Simulation summary

IrF6 (iridium hexafluoride) in R-3; HSE06 hybrid DFT; maximum on-site magnetic moment: 1.29 μB; μ_0M: 0.00 T; FM stabilisation energy against the most favourable competing order: -1 meV per magnetic atom
LaUO4 in I41/amd; r2SCAN meta-GGA; maximum on-site magnetic moment: 0.97 μB; μ_0M: 0.14 T; FM stabilisation energy against the most favourable competing order: 4 meV per magnetic atom
MnHf3N4 in Pm-3m; r2SCAN meta-GGA; maximum on-site magnetic moment: 3.96 μB; μ_0M: 0.00 T; unsigned degree of spin polarisation at E_F: 0.0 %; FM stabilisation energy against the most favourable competing order: -14 meV per magnetic atom
CsKCo2O5 in R-3m; r²SCAN+U; maximum on-site magnetic moment: 2.75 μB; μ_0M: 0.00 T; FM stabilisation energy against the most favourable competing order: -460.4 meV per magnetic atom
NaBa2PuO6 in P21/c; r2SCAN meta-GGA (remark: the magnetic order is undecided); maximum on-site magnetic moment: 1.16 μB; μ_0M: 0.00 T; FM stabilisation energy against the most favourable competing order: 0.0 meV per magnetic atom
KV2F6 in P4/mmm; DFT (PBEsol) (remark: the magnetic order is undecided); maximum on-site magnetic moment: 1.80 μB; μ_0M: 0.00 T; unsigned degree of spin polarisation at E_F: 0.0 %; FM stabilisation energy against the most favourable competing order: -3 meV per magnetic atom
ZnNi3O6 in R3; r²SCAN+U; maximum on-site magnetic moment: 1.59 μB; μ_0M: 0.25 T; FM stabilisation energy against the most favourable competing order: 10.2 meV per magnetic atom
BiFeO3 (bismuth ferrite) in C2/c; r2SCAN meta-GGA; maximum on-site magnetic moment: 3.57 μB; μ_0M: 0.00 T; FM stabilisation energy against the most favourable competing order: -270 meV per magnetic atom [observed: BiFeO3 (R3c): saturation magnetisation = 0.0146 T (nanostructure, 300 K, weak ferromagnetism, nanocrystalline film, from hysteresis loop); BiFeO3 (perovskite, R3c): ordered moment = 3.7 μB (for Fe, neutron diffraction)]
TiMoBe4 in P-3m1; r2SCAN meta-GGA; maximum on-site magnetic moment: 0.66 μB; μ_0M: 0.00 T; unsigned degree of spin polarisation at E_F: 0.0 %; FM stabilisation energy against the most favourable competing order: -18 meV per magnetic atom
Hg3MnS2F6 in P-3m1; r²SCAN+rVV10 (remark: the magnetic order is undecided); maximum on-site magnetic moment: 2.44 μB; μ_0M: 0.00 T; FM stabilisation energy against the most favourable competing order: 0.0 meV per magnetic atom
Cs4CuO4 in P-1; r2SCAN meta-GGA (remark: the magnetic order is undecided); maximum on-site magnetic moment: 1.01 μB; μ_0M: 0.16 T; FM stabilisation energy against the most favourable competing order: 1 meV per magnetic atom
Pb2MnTe2I2 in R-3m; r²SCAN+rVV10; maximum on-site magnetic moment: 4.50 μB; μ_0M: 0.00 T; FM stabilisation energy against the most favourable competing order: -2.6 meV per magnetic atom